r2SCAN predicts that Li2PtGa in F-43m has a DOS at EF with SOC of 0.32 per eV per atom. r2SCAN gives Mg8Pt2In in C2/m a DOS at EF with SOC of 0.32 per eV per atom. r2SCAN predicts that Zr4C2SbAs in P-6m2 has a DOS at EF with SOC of 0.62 per eV per atom. r2SCAN gives Hf2V3Fe in R-3m a DOS at EF with SOC of 0.95 per eV per atom and a cohesive energy Ec including the spin-orbit interaction of 5.19 eV per atom.